Calculated properties

[r2SCAN+rVV10] free-standing (011) slab of monoclinic (P21/c) Hf0.5Zr0.5O2 with 8 cation layers, Hf/Zr in alternate layers, double-sided adsorption, 1 NH3 per side, cell area 38 Å² (remark: not checked against measurements; sensitive to the arrangement of H): magnitude of the vacuum potential step across the slab = 0.03 eV, IE shift vs. bare film (from bulk Ev, avg. of both faces) = -0.17 eV
[r2SCAN on r2SCAN+rVV10 geometries] free-standing fluorite-type CeO2 (Fm-3m) nanosheet with (110) faces and 8 cation layers, with 2 adsorbed NH3 per face in a 42 Å² surface unit cell (remark: not checked against measurements; sensitive to the arrangement of H): magnitude of the vacuum potential step across the slab = 0.01 eV